First-principles data

V3C (vanadium carbide) (No. 62), (010) surface plane, 9.8 Å film / SevenNet-0 (machine-learned potential) / γ_surf 3.1 J/m²